| crystal | symmetry | system | functional | remark | result |
|---|---|---|---|---|---|
| amorphous indium gallium zinc oxide with an atomic ratio of In:Ga:Zn = 2:1:3 | - | In atom (bonded to 6 O at 2.07 to 2.36 Å), pristine structure from quench run 1 | r2SCAN meta-GGA | such values missed their lab check, which had only other elements; a learned potential made the glass | ¹¹⁵In quadrupolar coupling constant C_Q -221 MHz; asymmetry ηQ of the quadrupole coupling tensor 0.38 |
| SiF₂CH₃* -> SiFCH₃* + F* on RhSi(011) with the MnP structure, Si-terminated, in the b < a < c setting | - | - | RPBE//rev-vdW-DF2 | the saddle has no imaginary mode on a rigid slab | ETS − EIS, with the adsorbed reactant as initial state 0.06 eV |
| amorphous SiO₂ with 4.1 × 10¹⁴ F atoms/cm² | - | etch step (*O)2SiF2 + HCl(g) → (*O)SiClF2 + *OH (HCl breaking the Si-O back bond), Si site with initial bond lengths Si-F 1.56, 1.58 Å and Si-O 1.60, 1.61 Å, breaking the 1.61 Å bond, 1.45 nm² cell | r²SCAN+rVV10 | one patch of a glass that a learned potential made; one site of one small amorphous model; the surface is metastable, as it has a lower form; charges from the smooth valence density | Bader charge of the reacting O atom at the transition state -1.56 e; Bader charge of the reacting Si atom at the transition state 3.23 e; Bader charge of the reacting Cl atom at the transition state -0.64 e; Bader charge of the reacting H atom at the transition state 0.62 e |
| a-InGaZnO₄ at a low density of 5.53 g/cm³ | - | O atom (neighbours Ga at 1.87 Å (which has 4 O), In at 2.15 Å (5 O), In at 2.19 Å (5 O); 2.86 Å from the defect) at an O vacancy (charge 0; the missing O was bonded to 3 In; nearest metals In at 1.8 Å, In at 2.3 Å, In at 2.3 Å, Ga at 3.6 Å and Zn at 3.6 Å) | r2SCAN meta-GGA | not checked against measurements; a learned potential made the glass; with the core hole its sign may differ | initial-state O 1s core-level shift (CLS) from the mean O binding energy in the defect-free film -0.18 eV; initial-state oxygen 1s core-electron binding energy minus that of the same atom without the defect 0.60 eV |
| fluorite-type cobalt disilicide | Fm3̄m, cubic | Cr substitutional on Co (Cr_Co) | r2SCAN meta-GGA | not checked against measurements | dE_f/dε for uniaxial stress ∥ [100] (ε > 0 in tension, max. over orientations) 50 meV/% |
| cerium-doped ZrO₂ in the polar Pca2_1 phase, Ce on 6.25% of cation sites | - | epitaxially strained to the (111) plane of the polar phase at +3% biaxial strain, in its own lowest-energy orientation, single Zr₃₀Ce₂O₆₄ SQS | HSE06 on r²SCAN+rVV10 geometries | not checked against measurements | calculated band gap (counting any defect levels) 3.90 eV |
| single Fe adatom on free-standing graphene with a divacancy whose reconstruction gives three five-membered and three seven-membered rings | - | TS for passing through the sheet | r²SCAN+rVV10 | - | normal distance to the central plane of the 2D layer 0.08 Å; atoms-in-molecules (AIM) charge on Fe 0.88 e; Hirshfeld moment on Fe 1.01 μ_B; net spin moment 0 μ_B; minimum Fe–C distance 1.71 Å; energy required to deform the sheet 6.67 eV |
| elemental silicon (Si) | - | substitutional Ge (Ge_Si) | r2SCAN meta-GGA | may be far off, from a poor partition | Bader charge of the Ge atom in charge state 0 -0.39 e |